Computed values

Sn–O bond cleavage in Sn(OH)3-OSn(OH)3 (a cluster model of SnO2) by H3PO4 in aqueous solution, no extra explicit waters, [etchant] = 1 mol/L, route where the incoming group first coordinates the metal | ωB97M-V/SMD//B3LYP-D4 (remark: this method missed its lab check; the metal has fewer neighbors than in many solids, so may react far more easily than its film; the metal may hold too few waters; ωB97M-V's barriers on metals are below measured ones; forms with a further bridge, which can be much lower, were left out) | gas-phase electronic term ΔE‡_gas of the Gibbs energy of activation at 25 °C 56.1 kJ/mol | continuum solvation contribution to the Gibbs energy of activation at 25 °C -14.8 kJ/mol | zero-point energy contribution to the Gibbs free energy of activation at 25 °C 1.0 kJ/mol | ΔH‡_thermal (25 °C, excl. ZPE) -2.5 kJ/mol | entropic component of the activation free energy (−TΔS, 25 °C) 4.8 kJ/mol